First-principles data

r2SCAN on HSE06 geometries run on Si, Ga_Si-Cr_i associate, charge 0, spin 5/2, about C3v symmetry, nucleus: Si with 4 Si at 2.35 to 2.42 Å and 1 Cr at 2.76 Å, 2.76 Å from the atom with the most spin, mean of 3 alike finished: Voronoi spin population of the atom = 0.060 electrons
PBEsol on HSE06 geometries run on HfO2 (space group Pca21), N on O's site next to interstitial H, charge +1, spin 1/2, on the O site with 3 Hf at a mean 2.10 Å, about C1 symmetry, nucleus: Hf with 6 O at 2.05 to 2.20 Å, 1 N at 2.13 Å and 1 H at 2.56 Å, 2.13 Å from the atom with the most spin (remark: this charge is never the stable one; the electron may be partly the host's own) finished: Voronoi spin population of the atom = -0.002 electrons
PBEsol on HSE06 geometries run on 4H-SiC, Ti_Si-O_i associate, 4H polytype, charge +1, spin 1/2, on the quasi-cubic site of Si, about Cs symmetry, nucleus: Si with 1 O at 1.69 Å and 3 C at 1.83 to 1.86 Å, 2.67 Å from the atom with the most spin finished: Voronoi spin population of the atom = 0.011 electrons